Al3 Mo2 (I4/mmm), +2.4% biaxial strain in the (001) plane, other dimensions held by HISS -> average DOS within approximately ±0.2 eV of the Fermi level 0.276 states/eV per atom, energy difference ΔE with respect to the unstrained lattice 20.54 meV atom⁻¹, mean in-plane normal stress in the tension-positive convention 8.549 GPa
monoclinic SrBiO3 by HSE06 -> optical absorption threshold at 10 per micron 2.048 eV, optical reflectivity at a wavelength of 589 nm 38.91 %, refractive index at 589 nm 4.104, extinction coefficient κ (λ = 589 nm) 0.905, refractive index at 193 nm 2.300, extinction coefficient κ (λ = 193 nm) 0.741